Ti2ZrSr3O9 [P-3m1]
functional: SevenNet-0 (machine-learned potential)
mean atomic volume: 13.1 Å^3/atom